Simulation summary

1. CoScZrO5 (P-1): r2SCAN+U average volume per atom 10.7 Å3/atom
2. Bi3 Gd1 O6 (P-42m, #111): r2SCAN+rVV10 average volume per atom 16.9 Å3/atom
3. ordered NbMoMn4In0.5Al0.5Sn (P4/mmm, #123): r2SCAN+rVV10 average volume per atom 15.8 Å3/atom
4. ScTa6Ge (P4/nmm): r²SCAN average volume per atom 18.3 Å3/atom
5. Ge1 Mo1 O6 Ti1 (Pc, #7): r2SCAN+U average volume per atom 10.4 Å3/atom
6. Ca6 Ge5 P10 Pt3 (P-1, #2): r²SCAN average volume per atom 21.1 Å3/atom
7. HgWI6 (P-1): r2SCAN+rVV10 average volume per atom 39.7 Å3/atom
8. Mn2Ni3Ga (Cmmm): r²SCAN average volume per atom 12.2 Å3/atom